DFT results

## monoclinic ordered Mg0.25Zn0.75S0.5Se0.5 (C2, No. 5)
r²SCAN results
cell volume per atom: 21.9 A^3/atom

## TiSnO4 (I-4m2)
HSE06 results
computed band gap Eg: 3.96 eV

## TiV (Imma)
GGA-PBEsol results
lowest zone-centre optic mode frequency (negative when imaginary): -25.39 cm-1

## La2O (P4/mmm)
TM results
D(E) averaged from about 0.2 eV below to about 0.2 eV above EF: 0.963 states/eV per atom
average vF: 4.123 10⁵ m/s